Simulation summary

| compound | symmetry | case | functional | remark | result |
|---|---|---|---|---|---|
| C | No. 227 | N_C-Sn_C complex, charge -1, atom: Sn with 1 N at 1.84 Å and 8 C at 1.90 to 2.55 Å, part of the defect | PBEsol ΔSCF on r2SCAN geometries | such values missed their lab check, which had only other elements; one k-point can split like atoms by about 0.3 eV | core-level Sn 3d binding-energy shift (relative to Sn on C's site at charge 0) -1.09 eV |
| baddeleyite-type HfO2 | - | Sn_Hf-Sr_Hf complex, charge -2, atom: Sn with 6 O at 1.95 to 2.15 Å, part of the defect | PBEsol ΔSCF on r2SCAN geometries | such values missed their lab check, which had only other elements | core-level Sn 3d binding-energy shift (relative to Sn on Hf's site at charge 0) -0.49 eV |